Calculated properties

At the harmonic transition-state theory on rev-vdW-DF2 level, the reaction Mo(CH2CHCH2)Cp(CO)2* → Mo(CH2CHCH2)Cp(CO)* + CO* on Mo(110) precovered with 2.9 CH2CHCH2 per nm² (1.75 nm² cell) (remark: this method missed its lab check on clean surfaces' barriers; the layer rearranges into a higher form than its reference, and a lower one may exist; an adsorbed state may be short-lived; the search may have missed a lower arrangement of the layer; only an estimate, as no saddle converged; may be too fast, as any rise to the separated fragments isn't counted) shows a log₁₀ of the forward rate constant k_f (s⁻¹) at 200 °C of 7.4, a log₁₀ of the forward rate constant k_f (s⁻¹) at 300 °C of 8.3 and a log₁₀ of the forward rate constant k_f (s⁻¹) at 400 °C of 9.0.

At the harmonic transition-state theory on r2SCAN+rVV10//rev-vdW-DF2 level, the dissociation of adsorbed Al(CH3) into adsorbed Al and CH3 on the Ru(10-11) surface (remark: the same calculation in rev-vdW-DF2 missed its lab check on barriers) shows a log₁₀ of the forward rate constant k_f (s⁻¹) at 200 °C of 5.3, a log₁₀ of the forward rate constant k_f (s⁻¹) at 300 °C of 6.4, a log₁₀ of the forward rate constant k_f (s⁻¹) at 400 °C of 7.1 and a log10 of the reverse rate coefficient in s⁻¹ per surface site at 300 °C, for unit coverages of the reacting species of 5.0.